Simulation summary

According to r²SCAN+rVV10, La$_{2}$EuGe$_{2}$S$_{8}$ [Cc, #9] has a formation enthalpy of -1.59 eV/atom.
According to DFT-r2SCAN, Pt$_{5}$AlSi [P4/mmm, #123] has a formation enthalpy of -0.74 eV/atom.
According to r²SCAN+U, RaWF$_{6}$ [C2/m, #12] has a formation enthalpy of -3.32 eV/atom.
According to DFT-r2SCAN, Ba6Pd2N [P21/c] has a formation enthalpy of -0.45 eV/atom.
At the r²SCAN+U level, Ti$_{11}$O$_{18}$ [P1, #1] shows a formation enthalpy of -3.17 eV/atom.
According to DFT-r2SCAN, Ni$_{4}$PtZn$_{3}$ [Pmma, #51] has a formation enthalpy of -0.22 eV/atom.
At the DFT-r2SCAN level, Ti2RhPt6 [C2/m] shows a formation enthalpy of -0.76 eV/atom.
According to DFT-r2SCAN, Mg3Pd2In [P4/mmm] has a formation enthalpy of -0.55 eV/atom.
According to DFT-r2SCAN, Ce$_{3}$Ga [Pm$\bar{3}$m, #221] has a formation enthalpy of -0.33 eV/atom.
At the r²SCAN+U level, Mn$_{4}$(PO$_{4}$)$_{3}$ [Cc, #9] shows a formation enthalpy of -2.39 eV/atom.
At the r²SCAN+rVV10 level, K$_{6}$Br$_{3}$Cl$_{2}$F [C2/m, #12] shows a formation enthalpy of -2.21 eV/atom.
At the DFT-r2SCAN level, PbCuOsO$_{5}$ [C2/c, #15] shows a formation enthalpy of -1.06 eV/atom.
According to DFT-r2SCAN, CeCoH$_{5}$ [Cmcm, #63] has a formation enthalpy of -0.47 eV/atom.
According to DFT-r2SCAN, CaMgIn [Pnma, #62] has a formation enthalpy of -0.41 eV/atom.
According to DFT-r2SCAN, TlAg$_{3}$F$_{7}$ [Cm, #8] has a formation enthalpy of -1.50 eV/atom.
According to DFT-r2SCAN, LaCoRhGa$_{2}$ [P2$_{1}$/m, #11] has a formation enthalpy of -0.58 eV/atom.
According to DFT-r2SCAN, Ba$_{2}$Au$_{7}$Al [P$\bar{4}$m2, #115] has a formation enthalpy of -0.53 eV/atom.
At the DFT-r2SCAN level, Pd$_{8}$ZnSb$_{2}$ [C2/m, #12] shows a formation enthalpy of -0.39 eV/atom.
According to DFT-r2SCAN, Sr$_{2}$PdAl$_{3}$ [R$\bar{3}$m, #166] has a formation enthalpy of -0.43 eV/atom.
According to DFT-r2SCAN, Sc4GaCBi [Cmcm] has a formation enthalpy of -0.77 eV/atom.
According to r²SCAN+rVV10, cubic Eu3AsBr3 [Pm-3m, No. 221] has a formation enthalpy of -2.04 eV/atom.
According to DFT-r2SCAN, MoNi$_{9}$Zn$_{2}$ [P4/mmm, #123] has a formation enthalpy of -0.11 eV/atom.
In experiments on W3O8 (phase not stated), the formation enthalpy is -2270 kJ/mol. According to r²SCAN+U, W3O8 [P2/c] has a formation enthalpy of -2.07 eV/atom.
At the r²SCAN+U level, NiMnO(BO$_{3}$) [Pc, #7] shows a formation enthalpy of -2.05 eV/atom.